Computed values

DFT-HSE06 run on vacant N site near the boundary between Al2O3 and Al0.25Ga0.75N(0001), depth 4.0 Å in the Al0.25Ga0.75N, Ga-polar (0001) face against Al2O3, interface 1 (remark: one site in one model; shallow levels aren't counted) finished: stable charge state at the VBM of Al0.25Ga0.75N = 3 e, equilibrium charge state with E_F at the conduction band edge of Al0.25Ga0.75N = -1 e